Computed values

Calculations on HfAs (space group R3m) with r2SCAN+rVV10 yield a calculated band gap of 0.00 eV.